DFT results

At the PBEsol on HSE06 geometries level, a nitrogen substitutional on oxygen complexed with a carbon substitutional on oxygen in sapphire (Al₂O₃) (charge 0, spin 1/2, about C1 symmetry, nucleus: Al with 5 O at 1.87 to 2.00 Å and 1 C at 2.04 Å, 2.04 Å from the atom with the most spin) shows a quadrupole coupling eQVzz/h of ²⁷Al of -6.71 MHz and a net spin on the atom (in its Voronoi cell) of 0.028 electrons.